DFT results

We ran DFT-HSE06 on MgGe3Se4 (space group #160) and found that its theoretical E_g is 0.52 eV.
When AgPa3N4S2 (space group #160) is calculated with DD-r2SCANH with spin-orbit coupling, the theoretical E_g is 2.32 eV.
We ran r2SCAN+rVV10 on Cu2B3N3I2 (space group P321) and found that its theoretical E_g is 2.34 eV.
We ran DD-RSH-CAM with spin-orbit coupling on perovskite HgTiO3 (space group #167) and found that its theoretical E_g is 3.04 eV.
When intermetallic NbMnCo2 (space group #225) is calculated with DFT-r2SCAN, the theoretical E_g is 0.00 eV.
When CaGeN2 (space group Pca21) is calculated with DFT-r2SCAN, the theoretical E_g is 3.08 eV.
When ordered MgSe0.5S0.5 (space group #166) is calculated with r2SCAN+rVV10, the theoretical E_g is 3.02 eV.
We ran TASK on indium aluminum sulfide (In4Al2S9) (space group #185) and found that its theoretical E_g is 2.29 eV.